Calculated properties

CaTi2O4 in Cmcm by a test of r²SCAN+U's magnetic order (no splitting calculated) => average altermagnetic spin splitting (HSE06) 0.000 eV
K2Mn(SO4)2·2H2O in P-1 by a test of r²SCAN+U's magnetic order (no splitting calculated) => average altermagnetic spin splitting (HSE06) 0.000 eV
NaV₂F₅ in Imm2, orthorhombic by a test of r²SCAN+U's magnetic order (no splitting calculated) => average altermagnetic spin splitting (HSE06) 0.000 eV
hexagonal caesium manganese fluoride in P6₃/mmc, hexagonal by DFT-HSE06 => average altermagnetic spin splitting (HSE06) 0.000 eV
MnVO₄ in Cc, monoclinic by a test of r²SCAN+U's magnetic order (no splitting calculated) => average altermagnetic spin splitting (HSE06) 0.000 eV
LiFeCl₄ in Fdd2, orthorhombic by a study of an altermagnet's splitting in HSE06 (with r²SCAN+U's k-mesh correction) (remark: from a coarse k-mesh) => average altermagnetic spin splitting (HSE06) 0.039 eV
Fe(OH)₂F in Cc, monoclinic by a study of an altermagnet's splitting in HSE06 (with r²SCAN+U's k-mesh correction) => average altermagnetic spin splitting (HSE06) 0.061 eV
double perovskite Ba₂NiMoO₆ by a test of r²SCAN+U's magnetic order (no splitting calculated) => average altermagnetic spin splitting (HSE06) 0.000 eV
Zn₄CoO₅ in P3m1, trigonal by a test of r²SCAN+U's magnetic order (no splitting calculated) => average altermagnetic spin splitting (HSE06) 0.000 eV